Crystal	Symmetry	Functional	Result
NaGaHfCl6	P-31c	r²SCAN+rVV10	V_zz at the Na nucleus 0.21 ×10²¹ V/m²; Na-site field-gradient asymmetry parameter 0.00; magnitude of the Na quadrupole coupling constant 0.540 MHz; frequency of the uppermost Na NQR line 0.270 MHz; V_zz at the Ga nucleus 0.20 ×10²¹ V/m²; Ga-site field-gradient asymmetry parameter 0.00
Fe2TiGe	P4/mmm	r²SCAN	V_zz at the Fe nucleus -4.04 ×10²¹ V/m²; Fe-site field-gradient asymmetry parameter 0.21; V_zz at the Ti nucleus -2.62 ×10²¹ V/m²; Ti-site field-gradient asymmetry parameter 0.00; magnitude of the Ti quadrupole coupling constant 15.6 MHz; frequency of the uppermost Ti NQR line 3.35 MHz
LaYBiAs	R3m	r²SCAN+rVV10	V_zz at the La nucleus 0.84 ×10²¹ V/m²; La-site field-gradient asymmetry parameter 0.00; magnitude of the La quadrupole coupling constant 4.16 MHz; frequency of the uppermost La NQR line 0.892 MHz; V_zz at the Y nucleus -0.03 ×10²¹ V/m²; V_zz at the Bi nucleus -0.73 ×10²¹ V/m²
RbTlPbF4	I4mm	r²SCAN	V_zz at the Pb nucleus -3.61 ×10²¹ V/m²; Pb-site field-gradient asymmetry parameter 0.00
La2CoRh4P3	P-4m2	r²SCAN	V_zz at the La nucleus -0.88 ×10²¹ V/m²; La-site field-gradient asymmetry parameter 0.29; magnitude of the La quadrupole coupling constant 4.37 MHz; frequency of the uppermost La NQR line 0.928 MHz; V_zz at the Co nucleus -4.25 ×10²¹ V/m²; Co-site field-gradient asymmetry parameter 0.00
Cs2PtHgH6	P-3m1	r²SCAN	V_zz at the Cs nucleus 10.7 ×10²¹ V/m²; Cs-site field-gradient asymmetry parameter 0.00; magnitude of the Cs quadrupole coupling constant 0.889 MHz; frequency of the uppermost Cs NQR line 0.190 MHz; V_zz at the H nucleus 1.29 ×10²¹ V/m²; H-site field-gradient asymmetry parameter 0.06
Ca2Tl2N	P-3m1	r²SCAN	V_zz at the Ca nucleus 1.63 ×10²¹ V/m²; Ca-site field-gradient asymmetry parameter 0.00; magnitude of the Ca quadrupole coupling constant 1.61 MHz; frequency of the uppermost Ca NQR line 0.345 MHz; V_zz at the Tl nucleus -26.6 ×10²¹ V/m²; Tl-site field-gradient asymmetry parameter 0.00
Ba3ThSe7	Imm2	r²SCAN+rVV10	V_zz at the Th nucleus -10.7 ×10²¹ V/m²; Th-site field-gradient asymmetry parameter 0.73; magnitude of the Th quadrupole coupling constant 807 MHz; frequency of the uppermost Th NQR line 223 MHz
CsCaHgBr5	C2/c	r²SCAN+rVV10	V_zz at the Cs nucleus 5.77 ×10²¹ V/m²; Cs-site field-gradient asymmetry parameter 0.36; magnitude of the Cs quadrupole coupling constant 0.478 MHz; frequency of the uppermost Cs NQR line 0.101 MHz; V_zz at the Ca nucleus -2.39 ×10²¹ V/m²; Ca-site field-gradient asymmetry parameter 0.33
C5H9N3O	P21/c	r²SCAN+rVV10	V_zz at the O nucleus -15.9 ×10²¹ V/m²; O-site field-gradient asymmetry parameter 0.99; magnitude of the O quadrupole coupling constant 9.82 MHz; frequency of the uppermost O NQR line 2.60 MHz
Au2Zn8In	C2/m	r²SCAN	V_zz at the In nucleus 9.23 ×10²¹ V/m²; In-site field-gradient asymmetry parameter 0.63; magnitude of the In quadrupole coupling constant 172 MHz; frequency of the uppermost In NQR line 27.8 MHz
Sr2Ag4SnBi3	P-4m2	r²SCAN+rVV10	V_zz at the Sr nucleus 1.86 ×10²¹ V/m²; Sr-site field-gradient asymmetry parameter 0.36; magnitude of the Sr quadrupole coupling constant 13.7 MHz; frequency of the uppermost Sr NQR line 2.26 MHz; V_zz at the Sn nucleus -19.3 ×10²¹ V/m²; Sn-site field-gradient asymmetry parameter 0.00